Calculated properties

1. 4H-silicon carbide in P63mc, S_{C}–Ti_{Si}, 4H polytype, charge +1, Cs but nearly C3v symmetry, atom: the defect's S, with 3 Si and 1 Ti as neighbours: HSE06 at r²SCAN's lattice single-atom (Einstein) wavenumber (stiffest axis, with all other atoms held) 409 cm-1
2. aluminum nitride, Ge_{Al}–S_{N}, charge +1, spin 1/2, about Cs symmetry, nucleus: N with 3 Al at 1.88 to 1.92 Å and 1 Ge at 1.90 Å, 1.9 Å from the atom with the most spin, mean of 2 alike: PBEsol on HSE06 geometries (remark: this charge is never the stable one) isotropic ¹⁴N hyperfine coupling a 47.8 MHz, axial ¹⁴N hyperfine coupling b (A∥ = a + 2b) 5.70 MHz, quadrupole coupling eQVzz/h of ¹⁴N 1.65 MHz, net spin on the atom (in its Voronoi cell) 0.122 electrons
3. otherwise H-saturated Si(110) surface, band of the bend of SiH bonded to three Si (4 modes per cell) at the reacting site after the step SiH2Cl2(g) → SiH2Cl* + Cl* (at two bonded surface atoms (bare Si and bare Ge)), cell covering 1.3 square nanometres: rev-vdW-DF2 (remark: not checked against measurements; the product may have lower forms) infrared intensity (per cell, field normal to the surface) 1.4 km/mol
4. the aqueous cleavage of the Si-Si bond of SiH(SiH3)2-SiH3 (a cluster model of silicon) by HF2⁻, no further explicit waters, etchant at 1 mol/L, direct path with no adduct: ωB97M-V/SMD//B3LYP-D4 (remark: this method missed its lab check; with so few waters the separated reactants lie too high, so the etchant seems too reactive) electronic energy of the reactant complex relative to the separated reactants -16.8 kJ/mol, electronic energy of the first transition state relative to the separated reactants (Si-F forms and Si-Si breaks) 43.2 kJ/mol, electronic energy of the intermediate relative to the separated reactants (with the bond broken and a new group on the center) 51.5 kJ/mol, electronic energy of the second transition state relative to the separated reactants (H transfer) 53.0 kJ/mol, electronic energy of the product complex relative to the separated reactants -106.0 kJ/mol
5. Zn2SnO4 (P4122) with 6.25% of the Zn sites occupied by Si (1.5×10²¹ cm⁻³), charge-neutral periodic doping, site bonded to 4 oxygen atoms, cell fixed to the undoped r2SCAN lattice, dopant site symmetry 2, no spin-orbit interaction: TASK on r²SCAN geometries (remark: the same calculation in HSE06 missed its lab check; another form is close in energy, and other methods may prefer it) Fermi level above the valence band edge 4.450 eV, rise of the absorption edge 1.557 eV, optical effective mass of the electrons 0.645 m_e, unscreened plasma energy 2.57 eV
6. Cu3Pt in Pm-3m, (111) surface, L12 structure, 17.0 Å slab, relaxed in the 1×1 cell, cut between atomic planes 2.13 Å apart, with Cu and Pt outermost on both sides: r²SCAN work function 5.00 eV
7. transition state of the gas-phase protolysis MoHCp2I + HI → MoCp2I2 + H2, singlet PES: ωB97X-D3(BJ) H-H distance (forming bond) 0.77 Å, H-H Mayer bond order (forming bond) 0.82
8. extra Ir in BPSG doped at 3 B and 2 P per 14 Si, q = 0, ensemble mean over amorphous models, lowest-energy site in each: r²SCAN+rVV10 on r²SCAN geometries (remark: not checked against measurements; the glass is a bond-switching model) solution energy (against bulk Ir) 4.17 eV, solution energy (against a free Ir atom) -3.41 eV
9. the reactant complex of the gas-phase protolysis NbF5 + CH3SH → Nb(CH3S)F4 + HF, singlet: ωB97X-D3(BJ) entropy at 298 K and 1 bar relative to the separated reactants -149.4 J/(mol K), total Hirshfeld charge on the first reactant's atoms -0.26 e
10. O3 adsorbed on Ru(0001) precovered with 2.9 CH2CHCH2 per nm², 1.02 nm² cell: rev-vdW-DF2 (remark: a stray imaginary mode, so a lower structure may lie near; an adsorbed state may be short-lived; it may split as it lands) shortest bond from adsorbate O to surface Ru 2.00 Å, O-O bond length within the adsorbate 1.48 Å
11. diamond (carbon), Sn_{C}–C_{i}, charge -2, atom: Sn with 6 C at 1.91 to 2.46 Å, part of the defect: r²SCAN ΔSCF (remark: such values missed their lab check, which had only other elements; one k-point can split like atoms by about 0.3 eV) core-level Sn 3d binding-energy shift (relative to Sn on C's site at charge 0) -2.53 eV, initial-state part of the Sn 3d shift (relative to Sn on C's site at charge 0) -2.48 eV, final-state (screening) part of the Sn 3d shift (relative to Sn on C's site at charge 0) -0.05 eV
12. clean anatase-TiO2(101) slab, C atom (bonded to 3 H and Si; one of 2 alike) of intact adsorbed SiMe2(NMe2)2, 0.86 nm⁻² coverage: PBEsol ΔSCF on r²SCAN+rVV10 geometries (remark: not checked against measurements) core-level C 1s binding-energy shift (relative to C bonded to 3 H and Si in gaseous SiMe2(NMe2)2) 0.18 eV
13. CH2C(OH)CHCO/Rh(100): detailed balance with unit sticking on optB88-vdW//rev-vdW-DF2 (remark: the same calculation in rev-vdW-DF2 missed its lab check on binding energies) log10 of the desorption rate constant in s⁻¹ (200 °C) -15.6, log10 of the desorption rate constant in s⁻¹ (300 °C) -9.4, log10 of the desorption rate constant in s⁻¹ (400 °C) -5.1
14. amorphous In-Ga-Zn oxide (In:Ga:Zn = 1:3:6), O atom (of a hydroxyl; neighbours Zn at 1.90 Å (which has 4 O), Zn at 2.21 Å (5 O), In at 2.30 Å (6 O); H at 0.997 Å; 1.0 Å from the defect) at interstitial H (charge -1; as a hydroxyl; nearest metals Zn at 2.3 Å, Zn at 2.4 Å, Ga at 2.6 Å, Zn at 2.6 Å and In at 3.0 Å): HSE06 on r²SCAN geometries (remark: such values missed their lab check; a learned potential made the glass; metals trap two of the electrons, and in HSE06 such forms are almost never as stable as charge +1; includes a lasting rearrangement of the glass; the sign means little, as η is near 1) quadrupole coupling C_Q of ¹⁷O -3.98 MHz, field-gradient asymmetry η 0.98
15. uncovered (110) face of molybdenum, Hf atom (in C14H20HfO; bonded to O, H and 7 C, and to Mo of the surface) of reacted Hf(MeCp)2Me(OMe) (rearranged), 0.65 nm⁻² coverage: RPBE ΔSCF on r²SCAN+rVV10 geometries (remark: its lab check passed, but had no case like this; its calibration, in a metal, may not carry over; other products may be lower; less sure for a transition metal in a compound) core-level Hf 4f7/2 binding energy (from the Fermi level, calibrated to one measured line) 15.24 eV
16. amorphous indium gallium zinc oxide with an atomic ratio of In:Ga:Zn = 1:1:2, O atom (neighbours Ga at 1.87 Å (which has 4 O), Zn at 1.90 Å (3 O), In at 2.25 Å (6 O); 3.27 Å from the defect) at an O vacancy holding one H (charge 0; as H on metal; the missing O was bonded to 1 In, 1 Ga and 2 Zn; nearest metals In at 1.6 Å, Zn at 2.3 Å, Zn at 2.4 Å, Ga at 2.4 Å and Ga at 3.5 Å): r²SCAN (remark: not checked against measurements; a learned potential made the glass; this form is never the stable one in HSE06) isotropic ¹⁷O hyperfine coupling -27.9 MHz, principal ¹⁷O hyperfine value (smallest in size) -16.1 MHz, principal ¹⁷O hyperfine value (middle in size) -16.2 MHz, principal ¹⁷O hyperfine value (largest in size) -51.5 MHz
17. Al(CH3)2Cl adsorbed on Al-terminated RuAl(100) precovered with 1.9 chd per nm², 1.61 nm² cell, chd: 1,3-cyclohexadiene: rev-vdW-DF2 net Bader charge on the adsorbate -0.36 e, work function change on adsorption 0.13 eV, highest harmonic wavenumber of the adsorbate 3009 cm-1
18. the reaction Ni(tmeda)(CH3)Cl* + H* → Ni(tmeda)Cl* + CH4* on Al-terminated Ni2Al3(10-11), tmeda: tetramethylethylenediamine: r²SCAN+rVV10//rev-vdW-DF2 (remark: the same calculation in rev-vdW-DF2 missed its lab check; a bond is so stretched that an adsorbate may be little more than its pieces; the barrier may be far too high, as the path may not begin at the reactant's lowest pose; only an estimate, as no saddle converged; further bonds break past the saddle) activation barrier from the separately adsorbed reactants 2.73 eV
19. surface reaction SiH2Cl2(ad) → SiH2Cl(ad) + Cl(ad) on the Si termination of tetragonal WSi2(112) in the presence of preadsorbed Si (14.5 atoms per nm²), 1.24 nm² of surface per periodic cell: r²SCAN+rVV10//rev-vdW-DF2 (remark: the same calculation in rev-vdW-DF2 missed its lab check on clean surfaces' barriers; the surface itself rearranges; the layer rearranges into a lower form than its reference; the search may have missed a lower arrangement of the layer) reverse activation barrier from the separately adsorbed products 1.89 eV
20. beta-silicon nitride, Au_{Si} center, q = -3: r²SCAN (remark: such values missed their lab check) initial-state N 1s binding-energy shift from the perfect crystal (one atom 2.0 Å from the defect's centre) -2.53 eV, initial-state N 1s binding-energy shift from the perfect crystal (one atom 2.1 Å from the defect's centre) -2.32 eV, initial-state N 1s binding-energy shift from the perfect crystal (one atom 2.3 Å from the defect's centre) -3.13 eV, initial-state N 1s binding-energy shift from the perfect crystal (one atom 2.5 Å from the defect's centre) -3.43 eV, initial-state N 1s binding-energy shift from the perfect crystal (one atom 3.0 Å from the defect's centre, the lower in value of 2 sorts there) -1.50 eV, initial-state N 1s binding-energy shift from the perfect crystal (one atom 3.0 Å from the defect's centre, the higher in value of 2 sorts there) -1.34 eV
21. reaction ScCp2Cl* → ScCpCl* + (Cp)* on Al/Sc-terminated Al3Sc(111) precovered with 3.4 CH3CH(CH2)CH3 per nm², 2.03 nm² of surface per periodic cell: harmonic transition-state theory on RPBE//rev-vdW-DF2 (remark: DFT didn't follow the whole path; may be too fast, as any rise to the separated fragments isn't counted; the reactant is unbound in this method, so this means little) log10 of the forward rate constant in s⁻¹ (200 °C) -36.2, log10 of the forward rate constant in s⁻¹ (300 °C) -28.0, log10 of the forward rate constant in s⁻¹ (400 °C) -22.2
22. Hf0.75Zr0.25O2 (Pbcn, SG 60) with barium at 3.12% of cation sites, charge neutrality being kept by oxygen vacancies at 1.56% of oxygen sites, stress-free, Hf23Zr8BaO63 SQS supercell, one configuration: PBEsol (remark: not checked against measurements) shortest edge of the pseudocubic cell 4.956 Å, middle edge of the pseudocubic cell 5.207 Å, longest edge of the pseudocubic cell 5.675 Å
23. hafnium mononitride in Fm-3m, niobium diffusion via vacancies, on the Hf sublattice, in a pair with one Hf vacancy: RPBE on r²SCAN geometries (remark: not checked against measurements; activation energies built on it missed their lab check) migration barrier (in all three dimensions) 4.30 eV, top of the highest hop in which the guest moves (above the lowest guest-vacancy pair) 4.30 eV
24. V_O with added H near the a-La2O3/a-SiO2 interface, within non-crystalline SiO2, 1.6 Å from interface no. 1: r²SCAN (remark: one site in one model; the defect moves or rebonds away from this site; the passivant doesn't stay bonded at the defect; an unsure charge correction; its depth differs with its charge; not checked against measurements) binding energy (positive if bound) relative to interstitial H 3.5 Å into the amorphous SiO2 (Fermi level at the VBM of amorphous La2O3) 1.07 eV